First-principles data

orthorhombic TiRh3Zn2 (space group Cmmm, #65); r2SCAN; nearest neighbours (Ti–Rh): 2.56 Å; nearest neighbours (Rh–Zn): 2.58 Å
triclinic C13H16N2O3 (space group P-1, #2); r2SCAN+rVV10; electrons per atom (filled shells, N 2p): 3.6; band centre from the valence band top (filled shells, N 2p): -6.14 eV
tetragonal BaSrMnO4 (space group I4mm, #107); r2SCAN+U; bulk over shear modulus: 1.76; longitudinal sound speed: 5.92 km/s; transverse sound speed: 3.37 km/s; mean sound speed: 3.74 km/s; Debye temperature: 465 K; minimum lattice thermal conductivity: 1.2 W/(m K)
rhombohedral GaPuF6 (space group R-3m, #166); r2SCAN shifted to the HSE06 gap; onset of direct absorption at 1 per μm: 3.76 eV; calculated onset above band gap: 0.02 eV; onset of direct absorption at 10 per μm: 7.05 eV; direct absorption at 589 nm: 0.00 per μm; efficiency of an ideal solar cell 0.5 μm thick by direct absorption: 0.3 %
orthorhombic BaLa2FeN4 (space group Cmcm, #63); r2SCAN; bulk modulus: 99 GPa
Y4Ni3In16 (space group P4/mmm); r2SCAN; absorption of a small sphere in water (400 to 700 nm): 12 μm²/μm³; absorption of a small sphere in water (700 to 1350 nm): 3.9 μm²/μm³
tetragonal EuRh2P2 (space group I4/mmm, #139); r2SCAN; plasma frequency: 2.79 eV; rms Fermi velocity: 2.38 ×10⁵ m/s; resistivity times mean free path: 17.2 ×10⁻¹⁶ Ω m²; lowest plasma frequency: 2.35 eV; highest plasma frequency: 3.51 eV; resistivity times mean free path along best axis: 12.2 ×10⁻¹⁶ Ω m²
orthorhombic Hf2Zn2Al (space group Cmmm, #65); r2SCAN; interband ε2 (0.5 eV): 49; interband ε2 (0.75 eV): 47; interband ε2 (1 eV): 43; interband ε2 (1.25 eV): 30; interband ε2 (1.5 eV): 24; interband ε2 (2 eV): 18
tetragonal Cs2CuICl6 (space group I4/mmm, #139); r2SCAN+rVV10 shifted to the HSE06 gap; refractive index at 589 nm (across c): 0.15; refractive index at 589 nm (along c): 2.41
tetragonal Hf4AlSn (space group I422, #97); r2SCAN; field gradient Vzz (Hf): -10.6 ×10²¹ V/m²; field gradient's asymmetry (Hf): 0.07; quadrupole coupling size (Hf): 863 MHz; highest NQR line (Hf): 185 MHz; field gradient Vzz (Al): 2.65 ×10²¹ V/m²; field gradient's asymmetry (Al): 0.00
tetragonal MgAg12In3 (space group P4/mmm, #123); r2SCAN; unscreened plasma energy of free electrons: 7.57 eV; least unscreened plasma energy over polarisations: 7.16 eV; plasmonic quality −ε1/ε2 at 633 nm: 3.0; sunlight absorbed by an opaque piece: 16 %; daylight through a 10 nm film: 41 %; width of hyperbolic range: 0.00 eV
orthorhombic LiSn2Br6 (space group Pnnm, #58); r2SCAN+rVV10; field gradient Vzz (Li): -0.02 ×10²¹ V/m²; field gradient Vzz (Sn): -2.01 ×10²¹ V/m²; field gradient's asymmetry (Sn): 0.88
Zr3NiIr2Zn3 (space group P-62m); r2SCAN; resistivity times mean free path along worst axis: 19.4 ×10⁻¹⁶ Ω m²
orthorhombic Mn5Co3 (space group Cmmm, #65); r2SCAN; magnetisation: 1.67 T; spin polarisation at Fermi level: 87 %
triclinic C10H12O4 (space group P-1, #2); r2SCAN+rVV10 shifted to the HSE06 gap; refractive index at 589 nm (at 29° from b): 1.52; refractive index at 589 nm (at 50° from c): 1.71; refractive index at 589 nm (at 37° from a): 3.28
monoclinic Mn2RhS4 (space group C2/m, #12); r2SCAN; net moment: 0.00 μB/atom
tetragonal ZrNbCu2Ge4 (space group P4mm, #99); r2SCAN; permittivity at 633 nm (ε1): 2.1; permittivity at 633 nm (ε2): 31
tetragonal Mn4Co2GeSi (space group P-4m2, #115); r2SCAN; resistivity times mean free path along worst axis: 35.0 ×10⁻¹⁶ Ω m²; spin polarisation of current: 90 %
monoclinic La6SbAs2Se3 (space group C2/m, #12); r2SCAN+rVV10; energy of formation: -2.03 eV/atom
monoclinic Mg(ClO3)2·2H2O (space group P2_1/c, #14); r2SCAN+rVV10 shifted to the HSE06 gap; onset of direct absorption at 1 per μm: 7.43 eV; calculated onset above band gap: 0.16 eV; onset of direct absorption at 10 per μm: 7.57 eV; direct absorption at 589 nm: 0.00 per μm; efficiency of an ideal solar cell 0.5 μm thick by direct absorption: 0.0 %
tetragonal Sr4Ti3IrO12 (space group P4/m, #83); r2SCAN; elastic constant (C11): 326 GPa; elastic constant (C12): 106 GPa; elastic constant (C13): 122 GPa; elastic constant (C33): 345 GPa; elastic constant (C44): 73.4 GPa; elastic constant (C66): 131 GPa
hexagonal BaZn2In9 (space group P6/mmm, #191); r2SCAN; permittivity at 633 nm (ε1): -29; permittivity at 633 nm (ε2): 26
beta-tin tetraborate; r2SCAN; elastic constant (C11): 298 GPa; elastic constant (C12): 69.7 GPa; elastic constant (C13): 52.5 GPa; elastic constant (C22): 332 GPa; elastic constant (C23): 45.1 GPa; elastic constant (C33): 353 GPa
KSbF6 (space group Ia-3); r2SCAN; electrons per atom (filled shells, F 2p): 5.6; band centre from the valence band top (filled shells, F 2p): -1.16 eV
tetragonal Ni15ZnSi4 (space group P4/mmm, #123); r2SCAN; field gradient Vzz (Zn): 0.49 ×10²¹ V/m²; field gradient's asymmetry (Zn): 0.00; quadrupole coupling size (Zn): 1.44 MHz; highest NQR line (Zn): 0.433 MHz
tetragonal BaRhSi3 (space group I4mm, #107); r2SCAN; reflectance (450 nm): 43 %; reflectance (550 nm): 49 %; reflectance (633 nm): 59 %; reflectance (650 nm): 60 %
monoclinic Sc2Pt2Al3Si (space group Cm, #8); r2SCAN; mean Bader charge (Sc): 1.58 e; mean Bader charge (Pt): -3.44 e; mean Bader charge (Al): 1.37 e; mean Bader charge (Si): -0.39 e
Ag3VCl2F6 (space group C2/m); r2SCAN; mean Bader charge (Ag): 0.73 e; mean Bader charge (V): 2.57 e; mean Bader charge (Cl): -0.52 e; mean Bader charge (F): -0.62 e
rhombohedral AuSb2As (space group R-3m, #166); r2SCAN; field gradient Vzz (Sb): -1.35 ×10²¹ V/m²; field gradient's asymmetry (Sb): 0.00; quadrupole coupling size (Sb): 17.7 MHz; highest NQR line (Sb): 5.30 MHz; field gradient Vzz (As): -0.61 ×10²¹ V/m²; field gradient's asymmetry (As): 0.00
hexagonal Sc3Ru3GeP2 (space group P-62m, #189); r2SCAN; states at the Fermi level per eV per atom of its element (Sc 3d): 0.16; states at the Fermi level per eV per atom of its element (Ru 4d): 0.51; states at the Fermi level per eV per atom of its element (Ge 4s): 0.031; states at the Fermi level per eV per atom of its element (Ge 4p): 0.13; states at the Fermi level per eV per atom of its element (P 3p): 0.063
AgGa(SeO4)2 (space group C2/m); r2SCAN; elastic constant (C44): 27.6 GPa; elastic constant (C55): 18.3 GPa; elastic constant (C66): 37.4 GPa; elastic constant (C15): 17.0 GPa; elastic constant (C25): 13.7 GPa; elastic constant (C35): 16.8 GPa
monoclinic Sr3BiO6 (space group P2_1/c, #14); r2SCAN; shear modulus: 34.7 GPa; Young's modulus: 92.7 GPa; Poisson ratio: 0.33; density: 5.86 g/cm³; hydrostatic bulk modulus: 92.4 GPa; universal anisotropy index: 0.40